Simulation summary

Crystal	Space group	Theory	Result
Be7Cd8ZnSi16As32	I-4	r2SCANh	calculated band gap including spin-orbit coupling 1.82 eV; calculated density 4.69 g/cc; energy above the convex hull of competing phases 41 meV/atom
AlTi2O5	Cmcm	HSE06	largest site-resolved magnetic moment 0.62 Bohr magnetons; spontaneous magnetization 0.00 T; lowest energy among non-FM spin configurations, referenced to FM -4 meV per magnetic atom